With PET-MAD-S 1.6 (machine-learned potential), we obtain for Nb3TiTa2C6 (space group P3m1) a shear modulus (Hill average) of 70.39 GPa, a Young's modulus (Hill average) of 189.6 GPa, an elastic constant C11 of 303.3 GPa, an elastic constant C12 of 149.7 GPa, an elastic constant C13 of 166.4 GPa and an elastic constant C33 of 280.3 GPa. Calculations on AlPtSr2 (space group R3m) with DFT-r2SCAN yield a volume of 34.1 Å³/atom. Calculations on TaHf2Cu6As6 (space group P-31m) (-3% biaxial strain in the (11-20) plane) with DFT-PBEsol yield a volume of 16.0 Å³/atom. Calculations on monoclinic benzene (C6H6) with HSE06+D3 (remark: doubtful: two programs disagree under rVV10) yield a lattice constant a of 5.639 Å, a lattice constant b of 5.563 Å and a lattice constant c of 7.859 Å.